First-principles data

At the r²SCAN+rVV10 level, triclinic C4H6CdClN3O3S (space group P-1, triclinic) shows an average Bader charge of Cd of 1.34 e, an average Bader charge of C of 0.60 e, an average Bader charge of O of -1.41 e, an average Bader charge of N of -0.99 e, an average Bader charge of H of 0.13 e and an average Bader charge of S of 3.38 e.
At the r²SCAN+rVV10 level, triclinic C12H10Br3N2Sb (space group P-1, triclinic) shows an average Bader charge of N of -1.36 e, an average Bader charge of H of 0.09 e, an average Bader charge of C of 0.16 e, an average Bader charge of Sb of 1.53 e and an average Bader charge of Br of -0.56 e.
At the DFT (r2SCAN) level, orthorhombic SbTaV2 (space group Ama2, orthorhombic) shows an average Bader charge of Ta of 0.19 e, an average Bader charge of V of 0.52 e and an average Bader charge of Sb of -1.22 e.
At the DFT (r2SCAN) level, triclinic PtRh7Ru4 (space group P-1, triclinic) shows an average Bader charge of Ru of 0.18 e, an average Bader charge of Rh of -0.05 e and an average Bader charge of Pt of -0.38 e.
At the DFT (r2SCAN) level, Fe2CuAl (space group I4/mmm) shows an average Bader charge of Fe of -0.22 e, an average Bader charge of Cu of -0.98 e and an average Bader charge of Al of 1.43 e.
According to DFT (r2SCAN), monoclinic Ca2LiO6Ru (space group P21/c, monoclinic) has an average Bader charge of Li of 0.91 e, an average Bader charge of Ca of 1.61 e, an average Bader charge of Ru of 2.35 e and an average Bader charge of O of -1.08 e.
At the DFT (r2SCAN) level, cubic InMgZr6 (space group Pm-3, cubic) shows an average Bader charge of Mg of 1.39 e, an average Bader charge of Zr of 0.04 e and an average Bader charge of In of -1.62 e.
According to r²SCAN+U, monoclinic La2LiO6W (space group P21/c, monoclinic) has an average Bader charge of Li of 0.91 e, an average Bader charge of La of 2.16 e, an average Bader charge of W of 2.80 e and an average Bader charge of O of -1.34 e.
According to DFT (r2SCAN), orthorhombic As3Mn2Ni5 (space group Cmc21, orthorhombic) has an average Bader charge of Mn of 0.90 e, an average Bader charge of Ni of -0.04 e and an average Bader charge of As of -0.54 e.
At the DFT (r2SCAN) level, rhombohedral Mg2Pd3Zr2 (space group R3m, rhombohedral) shows an average Bader charge of Mg of 1.51 e, an average Bader charge of Zr of 1.56 e and an average Bader charge of Pd of -2.05 e.
At the r²SCAN+rVV10 level, monoclinic C6H4N2S2 (space group P21/c, monoclinic) shows an average Bader charge of C of 0.25 e, an average Bader charge of H of 0.13 e, an average Bader charge of N of -1.28 e and an average Bader charge of S of 0.26 e.
According to DFT (r2SCAN), orthorhombic CoMn6Ru (space group Cmmm, orthorhombic) has an average Bader charge of Mn of 0.27 e, an average Bader charge of Co of -0.53 e and an average Bader charge of Ru of -1.07 e.
According to DFT (r2SCAN), Sc3Ir7Si4 (space group C2/m) has an average Bader charge of Sc of 1.69 e, an average Bader charge of Ir of -1.38 e and an average Bader charge of Si of 1.15 e.
According to DFT (r2SCAN), orthorhombic Co2LaZn3 (space group Pmma, orthorhombic) has an average Bader charge of La of 1.37 e, an average Bader charge of Co of -0.33 e and an average Bader charge of Zn of -0.24 e.
At the r²SCAN+rVV10 level, MoSe2 (space group P-6m2) shows an average Bader charge of Mo of 1.06 e and an average Bader charge of Se of -0.53 e.
At the DFT (r2SCAN) level, ScIr2Si2 (space group P4/nmm) shows an average Bader charge of Sc of 1.70 e, an average Bader charge of Ir of -2.25 e and an average Bader charge of Si of 1.40 e.
At the DFT (r2SCAN) level, orthorhombic Ga4PdRuY2 (space group Amm2, orthorhombic) shows an average Bader charge of Y of 1.68 e, an average Bader charge of Ru of -1.20 e, an average Bader charge of Pd of -1.16 e and an average Bader charge of Ga of -0.25 e.
At the r²SCAN+rVV10 level, tetragonal Ba2BiSb2 (space group P4/mbm, tetragonal) shows an average Bader charge of Ba of 1.25 e, an average Bader charge of Bi of -0.52 e and an average Bader charge of Sb of -0.99 e.
At the r²SCAN+rVV10 level, monoclinic Zn4(C2O4)(PO4)2·2H2O (space group P21/c, monoclinic) shows an average Bader charge of Zn of 1.43 e, an average Bader charge of H of 0.65 e, an average Bader charge of C of 1.76 e, an average Bader charge of P of 3.86 e and an average Bader charge of O of -1.40 e.
At the r²SCAN+rVV10 level, monoclinic Cl2Cu2FrI (space group P21/m, monoclinic) shows an average Bader charge of Fr of 0.87 e, an average Bader charge of Cu of 0.47 e, an average Bader charge of I of -0.38 e and an average Bader charge of Cl of -0.72 e.
According to r²SCAN+rVV10, C22H15NOS (space group P-1) has an average Bader charge of C of 0.06 e, an average Bader charge of H of 0.06 e, an average Bader charge of O of -1.16 e, an average Bader charge of N of -1.23 e and an average Bader charge of S of 0.26 e.
According to r²SCAN+rVV10, C11H14ClNO3S (space group P-1) has an average Bader charge of C of 0.13 e, an average Bader charge of H of 0.08 e, an average Bader charge of O of -1.33 e, an average Bader charge of N of -1.46 e, an average Bader charge of S of 3.17 e and an average Bader charge of Cl of -0.24 e.
According to DFT (r2SCAN), cubic FeSi64 (space group P-43m, cubic) has an average Bader charge of Fe of 0.23 e and an average Bader charge of Si of 0.00 e.
According to r²SCAN+rVV10, tetragonal barium trisulfide (BaS3) (space group P-421m, tetragonal) has an average Bader charge of Ba of 1.48 e and an average Bader charge of S of -0.49 e.
At the DFT (r2SCAN) level, tetragonal Fe4Rh3 (space group I4/mmm, tetragonal) shows an average Bader charge of Fe of 0.37 e and an average Bader charge of Rh of -0.49 e.
At the DFT (r2SCAN) level, monoclinic AgFrN2O6 (space group C2/m, monoclinic) shows an average Bader charge of Fr of 0.95 e, an average Bader charge of Ag of 0.74 e, an average Bader charge of N of 0.89 e and an average Bader charge of O of -0.58 e.
At the r²SCAN+rVV10 level, monoclinic F8O2SbTc (space group P21/c, monoclinic) shows an average Bader charge of Tc of 2.82 e, an average Bader charge of Sb of 3.40 e, an average Bader charge of O of -0.51 e and an average Bader charge of F of -0.65 e.
According to DFT (r2SCAN), tetragonal As2CaNi2 (space group I4/mmm, tetragonal) has an average Bader charge of Ca of 1.41 e, an average Bader charge of Ni of -0.06 e and an average Bader charge of As of -0.65 e.
At the r²SCAN+rVV10 level, monoclinic Rb3S6ThY2 (space group C2/m, monoclinic) shows an average Bader charge of Rb of 0.78 e, an average Bader charge of Y of 1.96 e, an average Bader charge of Th of 2.27 e and an average Bader charge of S of -1.42 e.
At the r²SCAN+rVV10 level, tetragonal Br4CaCs2 (space group I4/mmm, tetragonal) shows an average Bader charge of Cs of 0.86 e, an average Bader charge of Ca of 1.54 e and an average Bader charge of Br of -0.82 e.
At the DFT (r2SCAN) level, monoclinic Ba5Cl6O4Si (space group C2/c, monoclinic) shows an average Bader charge of Ba of 1.62 e, an average Bader charge of Si of 3.28 e, an average Bader charge of O of -1.61 e and an average Bader charge of Cl of -0.82 e.
According to r²SCAN+rVV10, trigonal GdIIn (space group P-3m1, trigonal) has an average Bader charge of Gd of 1.59 e, an average Bader charge of In of -0.88 e and an average Bader charge of I of -0.71 e.